Calculated properties

| compound | case | functional | remark | log10(θ) at adsorption-desorption equilibrium for the intact molecule, 250 °C, reactions ignored |
|---|---|---|---|---|
| a-SiO₂ (4.1 OH/nm²) | tetrakis(dimethylamido)zirconium adsorbed on a full inhibitor layer of acetic acid (bound by AcOH + OH* → C2H3O2* + H2O; 3.4 per nm²), less one molecule per cell,, in-plane cell area 1.45 nm², pressure of the gas 10 Pa | transition-state theory on optB88-vdW//r2SCAN+rVV10 | not checked against measurements; one patch of a glass that a learned potential made; the slab has a lower form; with estimated vibrations | -7.6 |
| pristine W(110) | HfCl4 adsorbed on a full inhibitor layer of iodoethane (bound by EtI → C2H4* + I* + ½ H2; 2.7 per nm²), less one molecule per cell,, in-plane cell area 1.48 nm², pressure of the gas 10 Pa | transition-state theory on r2SCAN+rVV10 | not checked against measurements; the inhibitors move aside, over an unknown barrier; the reference layer relaxed to a lower form; with estimated vibrations | 0.0 |